{"compound": "trigonal Ti₄MoS₅Se₅", "space_group": "P3m1, no. 156", "method": "r²SCAN+rVV10", "remark": "without LO-TO splitting", "maximum zone-center phonon frequency (no LO-TO splitting) [cm-1]": 391}
{"compound": "TaPt2SSe5", "space_group": "P3m1", "system": "+1.6% biaxial strain in the (0001) plane", "method": "HSE06+D3(BJ)", "calculated E_gap [eV]": 0.0}
{"compound": "Sc2S2O6ClF", "space_group": "Pm", "system": "on the lattice of Sc2Se2O6ClF", "method": "HSE06+BSE", "binding energy E_bind of the lowest momentum-direct exciton [eV]": 1.315, "spectral position of the lowest-energy bright exciton [eV]": 3.996, "index of refraction at 589 nm (excitons included)": 1.919}
{"compound": "tetragonal Ti₂Co", "space_group": "I4/mcm, no. 140", "method": "r2SCAN", "D_calc [g/cm³]": 5.816, "mean NN distance [angstrom]": 2.515, "lattice parameter a [angstrom]": 5.841, "lattice parameter c [angstrom]": 5.177, "⟨d⟩ from the Ti site to its 15 NNs [angstrom]": 2.939}
{"compound": "Zr3V3C5N", "space_group": "P4/mmm", "method": "PBEsol", "formation enthalpy [eV atom⁻¹]": -0.6}
{"compound": "tetragonal Ti₂PdFeZn₂In₂", "space_group": "P-4m2, no. 115", "method": "r2SCAN", "remark": "doubtful", "D_calc [g/cm³]": 8.036, "mean NN distance [angstrom]": 2.736, "lattice parameter a [angstrom]": 4.500, "lattice parameter c [angstrom]": 6.311, "⟨d⟩ from the Fe site to its 8 NNs [angstrom]": 2.727}
{"compound": "HfNb2WO10", "space_group": "P4mm", "method": "PBEsol", "average high-frequency dielectric constant": 4.840, "directionally averaged long-wavelength refractive index": 2.200}
{"compound": "Na3TeF", "space_group": "Pm-3m", "system": "-2.4% biaxial strain in the (001) plane", "method": "HSE06", "remark": "without LO-TO splitting", "maximum zone-center phonon frequency (no LO-TO splitting) [cm-1]": 279}